First-principles data

At the GGA-PBEsol level, a neutral phosphorus antisite on the aluminum site (PAl) in InGa₂AlP₄ [P3m1] (32-atom cell, chemical potentials of the pure elements) shows a ΔEf of 2.59 eV.

According to vdW-DF2, a (101) film of CoIn2 (about 8 Å thick, with Ir for the outermost Co) has a magnetic moment per atom of 0.07 μ_B/atom.

At the GGA-PBEsol level, the (101) facet of Zr₂Ir [I4/mcm] (thickness t = 10.6 Å) shows a specific surface energy of 2.00 J m⁻².

At the HSE06 hybrid DFT level, a neutral aluminum monovacancy (VAl) (site 1 of 5) in Ag₅Al₇ [Pm] (24-atom supercell, Al-rich conditions) (remark: doubtful: it includes the strain energy of another functional's geometry) shows a ΔEf of 0.54 eV.

According to DFT-LDA, the (001) facet of Y₄CoPd [C2/c] (thickness t = 10.2 Å) has a work function of 2.44 eV.

According to r2SCAN meta-GGA, substitutional beryllium (BeGe) (site 2 of 2) in ST12 germanium (1 of 24 replaced) has a computed largest gap near EF of 0.369 eV and a computed E_gap (HOMO-LUMO) of 0.000 eV.

At the HSE06 hybrid DFT level, the (010) facet of Ta₁₀Nb₃ [P-1] (thickness t = 16.2 Å) (remark: doubtful: it includes the strain energy of another functional's geometry) shows a specific surface energy of 2.88 J m⁻².

At the HSE06 hybrid DFT level, a neutral gold monovacancy (VAu) (site 1 of 4) in La₃Au₈Al₃ [P-1] (periodic cell with 28 atoms) shows a mean density of states in a window of roughly ±0.4 eV centred on EF of 0.439 states/eV per atom.

At the TM level, Mg4La2PtPd [Amm2] (remark: doubtful: it includes the strain energy of another functional's geometry) shows a formation energy of -0.54 eV per atom.

At the GGA-PBEsol level, a (100)-oriented slab of FeSb₂O₆ (approx. thickness 9 Å, Se instead of the outermost O) shows a mean density of states in a window of roughly ±0.2 eV centred on EF of 0.223 states/eV per atom, a spin polarisation in the vicinity of the Fermi level of -62.07 % and a largest atomic spin magnetic moment of 3.621 μB.

At the r2SCAN meta-GGA level, chlorine substituting for fluorine (ClF) (6-fold site) in Cs₂RbTiF₆ [I4/m] (1 of 18 replaced) shows a total spin magnetic moment of the cell of 3 μB and a largest atomic spin magnetic moment of 0.801 μB.

According to HSE06 hybrid DFT, the (110) facet of Ta₅Ru₃ [P4/mmm] (thickness t = 11.2 Å) has a computed energy band gap of 0.00 eV.

According to PBEsol+DMFT, the (100) surface of BaMnCoP2 [I-4m2] (7.6 Å film) has a largest local d moment surviving at long times in the paramagnet of 3.281 μB and an instantaneous d-shell moment (maximum over sites) of 3.474 μB.

At the GGA-PBEsol level, the (110) facet of LiTaCoAl [F-43m] (thickness t = 8.3 Å) shows a work function of 3.51 eV.

At the HSEsol level, the (010) facet of NaAlSe₂ [C2/c] (thickness t = 8.8 Å) shows an E_vac − E_VBM of 6.57 eV.

At the PBEsol+DMFT level, the (001) surface of CrNi4 [I4/m] (6.9 Å film) shows a largest local d moment surviving at long times in the paramagnet of 4.480 μB and an instantaneous d-shell moment (maximum over sites) of 4.546 μB.

According to r2SCAN meta-GGA, CdHgMg₂SSe₃ [Cm] has an average volume per atom of 26.8 A^3/atom.

At the HSE06 hybrid DFT level, the (11-20) facet of Mn₂IrN [P-6m2] (thickness t = 6.6 Å) shows a computed energy band gap of 0.00 eV.

At the r²SCAN+rVV10 level, Nb₂CoIr₅ [I4/mmm] shows a formation energy of -0.55 eV per atom.

According to SevenNet-0 (machine-learned potential), cadmium substituting for magnesium (CdMg) in Mg₆Si₂N [Fm-3m] (1 of 48 replaced) has a substitution energy of 0.27 eV.

At the DFT-LDA level, a 2D sheet of Pt₃Se₄Te₂ (remark: doubtful) shows an E_vac − E_VBM of 5.21 eV.

At the HSE06 hybrid DFT level, a neutral nickel antisite on the germanium site (NiGe) in Heusler LiNi₂Ge [Fm-3m] (periodic cell with 32 atoms) shows a mean density of states in a window of roughly ±0.4 eV centred on EF of 0.456 states/eV per atom.

According to GGA-PBEsol, the (100) facet of Sc₃PdO [I4/mcm] (thickness t = 6.0 Å) has a specific surface energy of 1.47 J m⁻².

At the r2SCAN meta-GGA level, chlorine substituting for tellurium (ClTe) in Ga₄SnSb₂Te [I-42m] (1 of 4 replaced) (remark: doubtful) shows a substitution energy of 0.61 eV.